First-principles data

1. MgTiF6 [P-31c, No. 163], Bi_Ti, 1 in 6: DFT-HSE06 computed largest gap near E_F 2.621 eV, computed HOMO-LUMO gap 1.627 eV, net spin magnetic moment per cell 1 μB, largest single-site spin moment (m_max) 0.278 μB
2. Cd7S2Se3Te2 [Cm], Cl substituting for Te (site 1 of 2), 1 in 6: DFT-PBEsol ΔE_sub -0.26 eV
3. NbCoAl5 [P4/mmm], neutral Nb vacancy, 28-atom cell: DFT-HSE06 density of states N(E) averaged over approximately E_F ± 0.4 eV 0.283 states/eV per atom
4. Y4SbBi3 [P2/c], neutral Sb vacancy, 32-atom cell: DFT-r2SCAN average outward relaxation of the first-neighbor shell around the defect 0.051 Å, maximum atomic displacement in the host lattice 0.053 Å
5. (010)-oriented CaYRhGa surface [Amm2, No. 38], 8.1 Å film: PET-OMAD-S (machine-learned potential) surface energy 0.89 J m-2
6. NiAgCu2Al6 [P3m1], (11-20) surface, 8.3 Å film: DFT-r2SCAN average distance from each atom to its closest neighbor 2.446 Å, film thickness measured between the outermost atomic centers 6.504 Å, shortest interatomic distance 2.321 Å
7. MgCdZn2Te4 [R3m], (11-20) surface, 11.0 Å film: DFT-PBEsol EA 3.63 eV
8. CaPo [Fm-3m, No. 225]: PET-MAD-S 1.6 (machine-learned potential) volume per atom 34.6 A^3/atom
9. (110)-oriented Ti3Se surface [I-4, No. 82], 14.2 Å film: DFT-PBEsol density of states N(E) averaged over approximately E_F ± 0.2 eV 1.042 states/eV per atom
10. NdNi2P2 [I4/mmm, No. 139]: DFT-PBEsol density of states N(E) averaged over approximately E_F ± 0.2 eV 1.266 states/eV per atom, spin polarization near E_F 70.68 %, largest single-site spin moment (m_max) 2.921 μB
11. Mo3ReS4Se4 [Imm2], Sc substituting for Mo (next to 4 S and 2 Se), 1 in 6: DFT (LDA) (remark: doubtful: it includes the strain energy of another functional's geometry) ΔE_sub -2.12 eV
12. ZrMnGe2 [P4/nmm], (101) surface, 10.4 Å film: DFT-HSE06 computed band gap 0.00 eV
13. V2Fe3Si [P63/mmc, No. 194]: DFT (LDA) net magnetic moment μ 0.69 Bohr magnetons per atom
14. NaO2Br [P21/c, No. 14], neutral V_Br, 32-atom cell: DD-r2SCANH computed HOMO-LUMO gap 0.000 eV
15. (10-10)-oriented ZrPdSi surface [P-62m, No. 189], 22.8 Å film: DFT-r2SCAN surface energy 2.34 J m-2
16. YFe2O4 [P2/m], Ni substituting for Fe, 1 in 8: r2SCAN+rVV10 (remark: doubtful: the moment doesn't fit the electron count, so bands are partly filled on this k-mesh) net spin magnetic moment per cell 3.702 μB, largest single-site spin moment (m_max) 3.795 μB